Calculated properties

Compound & Space group & System & Method & Remark & top zone-centre optical mode [cm^-1] \\
\hline
PtCl3I & C2/m, monoclinic & - & rVV10 & without LO-TO splitting & 303 \\
K5H4F & Immm & - & PET-MAD-S 1.6+D3(BJ) (machine-learned potential) & without LO-TO splitting & 786 \\
Na3MnH6 & R-3 & - & PET-OMat-S (machine-learned potential) & without LO-TO splitting & 1789 \\
MgAgCl3 & P-31m, trigonal & (11-20)-plane biaxial strain: -1.2% & DFT-r2SCAN & without LO-TO splitting & 298 \\
AsSeCl & P21/m & - & DFT (LDA) & without LO-TO splitting & 275 \\
Al4N3Sb & Pmm2, orthorhombic & at the lattice parameters of Al4N3As & PET-MAD-S 1.6 (machine-learned potential) & without LO-TO splitting & 726 \\
AlB2-type NbB2 & P6/mmm, hexagonal & +1.6% equibiaxial strain in (10-10), other strain components zero & DFT-HSE06 & without LO-TO splitting & 815 \\
Ba2NiHg & R3m, rhombohedral & at the lattice parameters of Ba2NiZn & DFT-HSE06 & without LO-TO splitting & 174 \\
IrPtGe & P-62m & - & SevenNet-l3i5 (machine-learned potential) & without LO-TO splitting & 251 \\
KNaMg2As2 & P4mm, tetragonal & - & DFT-PBEsol & without LO-TO splitting & 301 \\
TiCuAl2 & I-4m2, tetragonal & - & DFT-HSE06 & without LO-TO splitting & 358 \\
LiFeSeS & I212121, orthorhombic & - & SevenNet-l3i5 (machine-learned potential) & not the ground state; without LO-TO splitting & 332 \\
chalcopyrite BeGeN2 & - & - & PET-OMat-S (machine-learned potential) & without LO-TO splitting & 742 \\
MgB2GeN4 & I-42m & +2.4% uniaxial strain along [100] & DFT-PBEsol & without LO-TO splitting & 914 \\
Ag4CaBi2 & R-3m, rhombohedral & - & PET-OMat-S (machine-learned potential) & without LO-TO splitting & 147 \\
CuSc2AsS2 & I-4m2, tetragonal & - & DFT-HSE06 & without LO-TO splitting & 354 \\